Simulation summary

Formula  Space group  Case  Functional  Remark  Result
HfTaSi  P4/nmm, No. 129  -  rev-vdW-DF2  -  density of states within about 0.4 eV of the Fermi energy 0.429 states/eV per atom
Sc5Nb2O12  C2/m, No. 12  -  r²SCAN+D3(BJ)  -  calculated E_gap 0.00 eV
Mg2Pd2Al  C2/m  -  r2SCAN  -  lattice constant a 8.751 Å; lattice constant b 5.545 Å; c-axis length 4.014 Å; calculated density 5.528 g/cm3; mean nearest-neighbour distance 2.586 Å; average distance from Pd to its 10 nearest neighbors 2.742 Å
HgZn3SeTe3  Amm2, No. 38  -  Stillinger-Weber (force field)  -  volume per atom 28.1 Å³ per atom
strontium yttrium oxide  Fd-3m, No. 227  -  HSE06  -  CBM effective mass 0.45 m₀
stannite Cu2HgSiTe4  I-42m, No. 121  +1.6% [100] uniaxial strain, lateral dimensions fixed  r2SCAN  -  mean nearest-neighbour distance 2.608 Å; d_min(Cu–first shell) 2.585 Å; distance from Cu to its farthest first-shell neighbor 2.588 Å
Ge3C  P-6m2, No. 187  -  PET-MAD-S 1.6 (machine-learned potential)  -  isotropic shear modulus μ (Hill approximation) 51.51 GPa; polycrystalline Young's modulus (Hill) 128.5 GPa; elastic stiffness constant C11 148.1 GPa; elastic stiffness constant C12 34.65 GPa; elastic stiffness constant C13 49.76 GPa; elastic stiffness constant C33 215.3 GPa
Na3Ag2AuF6  C2/m, No. 12  +0.8% isotropic strain within the (001) plane  r2SCAN  -  calculated minimum direct band gap 2.430 eV
Rh7Al  Fm-3m, No. 225  -  optB86b-vdW  -  density of states within about 0.2 eV of the Fermi energy 0.996 states/eV per atom; isotropic shear modulus μ (Hill approximation) 143.8 GPa; polycrystalline Young's modulus (Hill) 364.0 GPa; elastic stiffness constant C11 390.1 GPa; elastic stiffness constant C12 193.3 GPa; elastic stiffness constant C44 185.4 GPa
MnZnS2  P-4m2  -  HSE06  -  calculated E_gap 2.93 eV
Hg2Zn2SSe3  R3m  -  r²SCAN+rVV10  doubtful: the gap is so narrow that the bands may be crossed or inverted  calculated E_gap 0.07 eV
Rh5InAl4  P4/mmm  -  TM  -  volume per atom 13.8 Å³ per atom